First-principles data

| crystal | theory | remark | electron barrier from the lower sheet into the upper [eV] |
|---|---|---|---|
| bilayer with CdCl2 on top of BiOBr | r2SCAN+rVV10 with HSE06 band edges | - | 1.27 |
| HfSSe on MoSeS | r2SCAN+rVV10 with HSE06 band edges | - | -0.428 |
| bilayer with GaSe on top of ZnPS3 | r2SCAN+rVV10 with HSE06 band edges | - | -0.00387 |
| MoSTe on PtTe2 | r2SCAN+rVV10 with HSE06 band edges | - | 0.551 |
| ZrSe2 on ZrS2 | r2SCAN+rVV10 with HSE06 band edges | - | 0.0824 |
| bilayer with PbBi2Te4 on top of antimonene | r2SCAN+rVV10 with HSE06 band edges | unreliable, as it has next to no gap | -1.48 |
| bilayer with BN on top of Cu2WS4 | r2SCAN+rVV10 with HSE06 band edges | - | 2.84 |
| bilayer with PtSSe on top of Mo0.5W0.5S2 | r2SCAN+rVV10 with HSE06 band edges | - | 0.0789 |